According to DD-r²SCAN + one-dimensional multiphonon theory with HSE06 coupling, a defect pair of H at an interstitial site and N incorporated on the O sublattice in InGaZnO$_4$ (IGZO) (P2/m) (cation-ordered structure, O site coordinated by 2 Ga + 2 Zn, average distance 2.03 Å, total magnetic moment 1 μB for q = +1 and 0 μB for q = 0, metastable configuration for q = 0) (remark: one charge is never the lowest (negative U); the pair isn't bound at some charges; depends on where the coupling is taken; such values missed their lab check badly, and real capture can be far faster) has a direct multiphonon capture cross-section at 300 K (electron capture at charge +1) of 2.5e-15 cm² and a direct multiphonon capture cross-section at 300 K (hole capture at charge 0) of 2.8e-17 cm². According to HSE06 + one-dimensional multiphonon theory, Mo incorporated on the Si sublattice in zinc-blende silicon carbide (μ$_{tot}$(q = +1) = 1 μB, μ$_{tot}$(q = 0) = 2 μB) (remark: other routes probably dominate; such values missed their lab check badly, and real capture can be far faster) has a direct multiphonon capture cross-section at 300 K (electron capture at charge +1) of 3.4e-22 cm², a direct multiphonon capture cross-section at 150 K (electron capture at charge +1) of 5.7e-22 cm², a direct multiphonon capture cross-section at 450 K (electron capture at charge +1) of 3.3e-22 cm², a direct multiphonon capture coefficient at 300 K (electron capture at charge +1) of 7.2e-15 cm³/s and an activation energy of the capture cross-section near 300 K (electron capture at charge +1) of -0.01 eV. At the DD-r²SCAN + one-dimensional multiphonon theory with HSE06 coupling level, a defect pair of an O vacancy and an In vacancy in cubic indium(III) oxide (on In bonded to 6 O at 2.19 Å on average, magnetization 2 μB per cell at charge +3 and 1 μB per cell at charge +2) (remark: the same atoms are lower as another defect; other routes probably dominate; such values missed their lab check badly, and real capture can be far faster) shows a direct multiphonon capture cross-section at 300 K (electron capture at charge +3) of 6.5e-20 cm². At the r²SCAN + one-dimensional multiphonon theory with HSE06 coupling level, a defect pair of an O vacancy and Zr incorporated on the Ga sublattice in monoclinic gallium(III) oxide (Ga site with 6 O neighbours at a mean 2.00 Å and O site with 3 Ga neighbours at a mean 1.87 Å, magnetic moment 0 μ_B at q = +1 and 1 μ_B at q = 0) (remark: the pair isn't bound at some charges; one charge would lose its carrier to a band; other routes probably dominate; such values missed their lab check badly, and real capture can be far faster) shows a direct multiphonon capture cross-section at 300 K (electron capture at charge +1) of 2.3e-24 cm². According to HISS + one-dimensional multiphonon theory with HSE06 coupling, Rh incorporated on the Hf sublattice in ordered Hf$_{0.5}$Zr$_{0.5}$O$_2$ (Pc) (μ$_{tot}$(q = +1) = 2 μB, μ$_{tot}$(q = 0) = 1 μB) (remark: the host also self-traps holes; from an extrapolated curve; near or past the s-wave limit, so it only shows fast capture; such values missed their lab check badly, and real capture can be far faster) has a direct multiphonon capture cross-section at 300 K (hole capture at charge 0) of 1.6e-14 cm². According to HISS + one-dimensional multiphonon theory with HSE06 coupling, Cu incorporated on the Zn sublattice in wurtzite zinc(II) oxide (P6$_3$mc) (μ$_{tot}$(q = +1) = 2 μB, μ$_{tot}$(q = 0) = 1 μB) (remark: such values missed their lab check badly, and real capture can be far faster) has a direct multiphonon capture cross-section at 300 K (hole capture at charge 0) of 5.2e-16 cm².